β-Ga2O3 (C2/m), Be on Ga's site next to Ti on Ga's site, in its lowest form at each charge
functional: HSE06 hybrid DFT
remark: the supercell may bias an open shell's anisotropy; not checked against measurements
ΔE_form at ε_vol = -1.5% (hydrostatic), q = -1, E_F at VBM: -69 meV
ΔE_form at ε_vol = +1.5% (hydrostatic), q = -1, E_F at VBM: 63 meV
ΔE_form (-2% biaxial strain, (001) plane, q = -1, E_F at VBM): -104 meV
ΔE_form (+2% biaxial strain, (001) plane, q = -1, E_F at VBM): -19 meV
formation energy relative to the unstrained crystal at -1% strain under [100] uniaxial stress, charge -1, Fermi energy at the valence band edge: -6 meV
formation energy relative to the unstrained crystal at +1% strain under [100] uniaxial stress, charge -1, Fermi energy at the valence band edge: 4 meV